Calculated properties

free pair of neutral oxygen and calcium atoms, lowest electronic state found, spin-unrestricted by scalar-relativistic PBE0 (remark: unlike r2SCAN's) → net number of unpaired spins (0.4 Å apart) 2, net number of unpaired spins (0.45 Å apart) 2